Simulation summary

According to r2SCAN, the Ca-Au-In compound Ca6AuIn2 [P-62m, No. 189] has a total magnetic moment per atom of 0.19 μB per atom.